Calculated properties

| crystal | space group | theory | remark | ΔHf [eV atom⁻¹] |
|---|---|---|---|---|
| SrNi2O3 | Cmmm | DFT (PBEsol) | - | -1.44 |
| SrLaZn2Si2 | P-3m1 | LAK | doubtful: it includes the strain energy of another functional's geometry | -0.56 |
| RhCu | I41/amd | optPBE-vdW | - | 0.07 |
| Sn6Ge5C | P3m1 | MS0 | doubtful: it includes the strain energy of another functional's geometry | 0.36 |
| CaPb2Te3 | Immm | BLYP | doubtful: it includes the strain energy of another functional's geometry | -0.87 |
| Ca3Au2Hg2Sb4 | P-3m1 | HSE06 hybrid DFT | doubtful: it includes the strain energy of another functional's geometry | -0.66 |
| Mg2SnHg2Te5 | R3m | OFR2 | doubtful: it includes the strain energy of another functional's geometry | -0.42 |
| ZrWS4 | P2/m | r2SCAN+rVV10 | doubtful: it includes the strain energy of another functional's geometry | -1.17 |
| Zr6In2N | P4/mmm | DFT (PBEsol) | - | -0.67 |
| CrTi5MoN7 | R3m | PET-OMat-S (machine-learned potential) | - | -1.37 |
| Sn4S6TeSe | Pm | rev-vdW-DF2 | - | -0.32 |
| TiZrCN | R3m | PET-OMAD-S (machine-learned potential) | - | -1.45 |
| SrZnO2 | P4/mmm | HSE06 hybrid DFT | doubtful: it includes the strain energy of another functional's geometry | -2.00 |
| Pt3SSe5 | Cm | rev-vdW-DF2 | - | -0.39 |
| Ga2AlAs3 | Cm | PBEsol+D3 | doubtful: it includes the strain energy of another functional's geometry | -0.34 |
| PoBiBr | P3m1 | r2SCAN+rVV10 | - | -0.60 |